DFT results

Within optB88-vdW//rev-vdW-DF2, the decomposition of adsorbed Co(CH3C(O)CC(CH3)O)(acac) to adsorbed Co(acac) and CH3C(O)CC(CH3)O fragments on CoSi2(110) with Co/Si termination (acac: acetylacetonate) (remark: the same calculation in rev-vdW-DF2 missed its lab check; the barrier may be too low, as DFT didn't follow the whole path; the barrier may be far too high, as the path may not begin at the reactant's lowest pose) is found to have an activation energy (E_a) relative to the adsorbed reactant state of 0.53 eV. a single palladium adatom at an A-type step, with its square microfacet, on Re(0001) was studied in r2SCAN+rVV10 (remark: this method missed its lab check on metal adatoms), where its adsorption energy of the adatom attached to the step from the lower terrace, free-atom reference (negative = bound) equals -5.481 eV. Within HISS, interstitial hydrogen in amorphous indium magnesium oxide (In:Mg = 5:1) (structure 6, 145 atoms per cell, E_F = E_C, μ = ½E(H2)) (remark: a learned potential made the glass; the activation energy is too high, to judge by measurements on In-Ga-Zn oxides) is found to have an E_f + E_m (lowest formation energy, long-range migration barrier), q = +1 of 0.17 eV. Within r2SCAN with HSE06 band edges, the point defect Mg(Ga) in luzonite Ga0.75Al0.25As (ordered compound, μ_i set to the pure elements) (remark: not checked against measurements) is found to have a formation energy (E_F = E_g/2) of -0.10 eV and a ground-state defect charge for E_F − E_V = E_g/2 of -1 e. The defect pair of interstitial hydrogen and off-center fluorine substituting for ruthenium in hexagonal ruthenium in P63/mmc, #194 (pair at 3.55 Å in a cell of 96 lattice sites, no bridging host atoms, 3 Ru in the first shell of F, 6 in that of H) was studied in PBEsol on rescaled r2SCAN geometries (remark: not checked against measurements; may include binding to the vacancy beside F; the interaction reaches far, so further shells and periodic images may matter), where its binding energy of the complex (positive if association is favoured) equals 0.065 eV. Within r2SCAN ΔSCF, an In atom (with a share of the trapped electrons; neighbours O at 2.17, 2.19, 2.24 and 2.30 Å; nearest metal In at 2.86 Å; 5.88 Å from the defect) at interstitial H (charge -1; as a hydroxyl; nearest metals In at 2.6 Å, In at 2.6 Å, In at 2.8 Å, In at 2.9 Å and In at 3.3 Å) in amorphous oxide of In and Ga in the atomic ratio 2:1 (remark: not checked against measurements; a learned potential made the glass; metals trap two of the electrons, and in HSE06 such forms are almost never as stable as charge +1; without the cell's charged background, about 0.2 eV higher per unit of positive charge) is found to have a ΔE_B(In 3d) with respect to the pristine-film In average of -0.38 eV. B on Ga's site next to interstitial H in zinc-blende GaAs in F-43m (charge 0, spin 1/2, about C3v symmetry, nucleus: Ga with 4 As at 2.45 Å, 6.59 Å from the atom with the most spin, mean of 3 alike) was studied in HSE06, where its N↑ − N↓ in the atom's Voronoi cell equals 0.005 electrons, its PAW-sphere s spin population of the atom equals 0.002 electrons, its net p-electron spin within the atom's projector augmented-wave sphere equals 0.002 electrons and its d-orbital spin population in the atom's PAW sphere equals 0.001 electrons. An O atom (bonded to 3 Ga; 3.83 Å from the defect) at interstitial H (charge +1; as a hydroxyl; nearest metals Ga at 2.3 Å, Ga at 2.4 Å, In at 2.5 Å, Ga at 3.0 Å and In at 3.0 Å) in amorphous oxide of In and Ga in the atomic ratio 1:2 was studied in HSE06 on r2SCAN geometries (remark: such values missed their lab check; a learned potential made the glass), where its oxygen-17 quadrupolar coupling C_Q equals 6.36 MHz. One impact of a neutral 25 eV Xe atom on fluorinated monoclinic HfO2(-111), with 18.3 F per nm² (incident along the normal, on a line that passes 1.14 Å from F 1.0 Å above the top and 1.30 Å from Hf 0.5 Å below the top, slab at 0 K) was studied in r2SCAN molecular dynamics (remark: the total energy wasn't well conserved; one trajectory, not a mean), where its max. recoil energy (target O atoms) equals 0.70 eV, its max. recoil energy (target Hf atoms) equals 3.75 eV and its max. recoil energy (target F atoms) equals 2.46 eV. A nearest-neighbor Be(B)–C(B) pair in c-boron nitride (most stable configuration of each charge state) was studied in HSE06 (remark: not checked against measurements), where its P_min (q = 0), lowest principal value of the elastic dipole tensor P_ij (P > 0 for expansion) equals 1.7 eV, its P_2 (q = 0), elastic dipole tensor eigenvalue with P_1 ≤ P_2 ≤ P_3 (positive for expansion) equals 2.5 eV and its largest principal value of the elastic dipole tensor in charge state 0 (positive for lattice expansion) equals 3.5 eV. A nearest-neighbor Pt(Si)–Na(i) pair in c-silicon (most stable configuration of each charge state) was studied in HSE06 (remark: the spin is unsure), where its lowest eigenvalue of the elastic dipole tensor in charge state -1, with the Fermi level at the VBM (positive for lattice expansion) equals -2.0 eV, its elastic dipole tensor, middle principal component, q = -1, E_F at VBM, positive if the defect expands the lattice equals 11.6 eV and its P_max(q = -1, E_F = E_VBM), largest eigenvalue of the elastic dipole tensor (positive = expansion) equals 12.8 eV. Within HSE06 on r2SCAN geometries, a Zn atom (bonded to 4 O; 3.25 Å from the defect) at an O vacancy holding one H (charge -1; as H on metal; the missing O was bonded to 1 In, 1 Ga and 1 Zn; nearest metals Ga at 1.6 Å, In at 1.9 Å, Zn at 1.9 Å, Ga at 3.2 Å and In at 3.5 Å) in a-InGaZnO4 obtained at a quenching rate of 3 K ps⁻¹ (remark: such values missed their lab check; a learned potential made the glass; metals trap two of the electrons, and in HSE06 such forms are almost never as stable as charge +1; includes a lasting rearrangement of the glass; the sign means little, as η is near 1) is found to have a ⁶⁷Zn NQCC (C_Q) of 21.1 MHz. Within PBE0-D3(BJ)/SMD//B3LYP-D4, the aqueous-phase reaction SiF3-Si(GeH3)3 + OH⁻ (Si–Si cleavage, SiGe cluster model) (with 3 extra explicit water molecules and 1 M etchant, via an associative route) (remark: this method missed its lab check) is found to have a relative Gibbs free energy of TS1 (Si-O bond forming and 2 H transfers, 25 °C, separated reactants set to zero) of 44.0 kJ/mol, a Gibbs free energy of the first intermediate (adduct) relative to the separated reactants at 25 °C of -61.8 kJ/mol, a relative free energy of TS2 at 25 °C (Si-O bond formation, separated reactants taken as zero) of -18.7 kJ/mol, a relative Gibbs energy of the adduct INT2 (25 °C, separated reactants as zero) of -23.8 kJ/mol, a ΔG of the third saddle point relative to separated reactants, breaking of the Si-Si bond, 25 °C of -4.6 kJ/mol and a free energy of the third intermediate, with the bond cleaved and a new group attached to the centre, with respect to the isolated reactants at 25 °C of -32.3 kJ/mol. Within optB86b-vdW, a bilayer of GaSe-type GaInS2 (S-Ga-In-S from the bottom) on SnSe2 in AbC AccA stacking (anion positions in capital letters, lowest plane first, strained to remove the lattice mismatch) (remark: not checked against measurements) is found to have a calculated E_gap of 0.65 eV. An ordered monolayer of the carboxylic acid C3H6O2 (R-COOH → RCOO* + ½ H2, R = ethyl) on unmodified rhodium (111) (molecular coverage 4.6 nm⁻², 2 per periodic cell) was studied in optB88-vdW on rev-vdW-DF2 geometries (remark: this kind of calculation missed its lab check; such changes were mostly too negative; noisy by about 0.05 eV), where its coating-induced work function change equals -1.55 eV. Within optB86b-vdW on r2SCAN geometries, Pt migration by the vacancy mechanism in Nb4N3 in I4/mmm (on Nb's site, paired with a vacancy of Nb) (remark: not checked against measurements) is found to have a binding energy of the solute–vacancy pair (positive values mean binding) of 0.61 eV.